(11-20) alpha-HgS surface, S-terminated, with 2 Hg beneath, from the bulk band edges by HSE06 hybrid DFT → ionisation energy 6.65 eV [expt.: HgS (phase not stated): ionisation energy 5.9 eV (photoelectric threshold)]
(100) YIrO$_{4}$ surface (No. 14), O-terminated, with Y, O and IrO beneath, from the bulk band edges by HSE06 hybrid DFT → ionisation energy 5.25 eV